DFT results

When Sn3Te4 in R-3m is calculated with r2SCAN+rVV10, the energy barrier for interlayer sliding is 1.78 meV/Å^2 and the sliding energy barrier (higher value if there are two interlayer gaps) is 1.78 meV/Å^2. We ran vdW-DF3-opt2 on TiSe5 in Cmcm and found that its energy barrier for interlayer sliding is 3.63 meV/Å^2 and its sliding energy barrier (higher value if there are two interlayer gaps) is 3.63 meV/Å^2. When Ge2Te in Cmcm is calculated with r2SCAN+D4, the energy barrier for interlayer sliding is 6.45 meV/Å^2 and the sliding energy barrier (higher value if there are two interlayer gaps) is 6.45 meV/Å^2.